compound; case; method; remark; in-plane IR intensity per cell (x + y) [km/mol]
α-cristobalite SiO2(101) surface with 4.9 single silanol groups per nm²; "band of the O-H stretch of weakly hydrogen-bonded OH bonded to Si (the higher in wavenumber of 2 such; 2 modes per cell) at the reacting site before the step O-H* + SiMe2(NMe2)2 → O-SiMe2(NMe2)* + HNMe2, simulation cell of 1.6 nm²"; GGA-PBEsol; "not checked against measurements; rough, from few k-points"; 790